DFT results

Within RPBE//r²SCAN+rVV10, the reaction H* + H* → H2(g) (recombinative desorption) at neighbouring atoms of two dimers in one row (Si-H and Si-H) on otherwise clean Si(001)-2×1, strained by −1.5% in its plane (2.29 nm² cell) (remark: r2SCAN+rVV10 missed its lab check on barriers; a state with two lone dangling bonds may have a lower, spin-polarized form) is found to have an activation barrier of 1.76 eV and a reverse barrier from the adsorbed products of 0.44 eV. Within HSE06-D3(BJ)//r²SCAN+rVV10, the etch step (*O)3SiF + HF(g) + MeOH(g) → (*O)2SiF2 + *OH + CH3OH(g) (HF breaking the Si-O back bond, with MeOH as the proton's relay) on SiO2(101) surface in the α-cristobalite phase with a silanol number of 4.9 OH/nm² (single silanols) (in-plane cell area of 1.63 nm²) (remark: r2SCAN+rVV10 missed its lab check on barriers) is found to have an activation energy from the adsorbed state of 1.68 eV, a relative TS energy (separated reactants = 0) of 0.24 eV and a reverse barrier from the adsorbed products of 0.61 eV. The etch step (*N)2(*NH)GeF + HF(g) + H2O(g) → (*N)2GeF2···*NH2 + H2O(g) (HF adding across the Ge-N back bond (to *NH), with H2O as the proton's relay; Ge in place of the reacting Si atom) on β-phase Si3N4 (0001) surface functionalized with NH2 at 6.0 groups/nm² and NH at 6.0 groups/nm² (in-plane cell area of 1.50 nm²) was studied in rev-vdW-DF2//r²SCAN+rVV10 (remark: r2SCAN+rVV10 missed its lab check on barriers), where its activation energy from the adsorbed state equals 1.04 eV, its relative TS energy (separated reactants = 0) equals -0.11 eV, its reverse barrier from the adsorbed products equals 0.56 eV and its overall activation barrier including desorption (largest uphill energy difference from any state to a later one) equals 1.09 eV.